r2SCAN on r2SCAN+rVV10 geometries predicts that a surface Hf atom (bonded to 6 O, and to N of the adsorbate; 1.1 Å below the adsorbate-free surface's top heavy atom) beside reacted SiMe3(NHSiMe3) (split into C3H10NSi (on Hf) and C3H9Si (on O)) on bare (001) surface of monoclinic HfO2 (0.95 nm⁻² coverage) (remark: the surface is metastable, as it has a lower form; other products may be lower) has a Bader charge of Hf (ground state) of 2.61 e and a Bader charge of Hf (with the core hole, counting its charge) of 2.72 e. r2SCAN on r2SCAN+rVV10 geometries gives a Hf atom (bonded to 4 N, and to O of the surface) of intact adsorbed Hf(NMe2)4 on pristine hexagonal La2O3(0001) (0.83 nm⁻² coverage) (remark: a little less sure, as it converged slowly) a Bader charge of Hf (with the core hole, counting its charge) of 2.41 e and an adsorbate's gain of Bader electrons with the core hole (which overstates the charge transfer) of 0.24.